formula & space group & case & method & result \\
\hline
monoclinic Sc$_{5}$YN$_{6}$ & C2/m & (111) surface plane, terminated by YScN$_{2}$ over Sc$_{2}$N$_{2}$ and, on the other side, terminated by Sc$_{2}$N$_{2}$ over Sc$_{2}$N$_{2}$ & DFT (r2SCAN) & averaged surface energy E$_{surf}$ 1.92 J m-2; average tensile surface stress (τ$_{11}$ + τ$_{22}$)/2 0.8 N/m \\
monoclinic C$_{15}$H$_{15}$Cl$_{5}$Cu$_{5}$N$_{3}$S$_{3}$ & Cm & (010) surface plane, terminated by H over H, CN, C$_{2}$H$_{2}$ and Cl & r2SCAN+rVV10 & E$_{surf}$ 0.34 J m-2 \\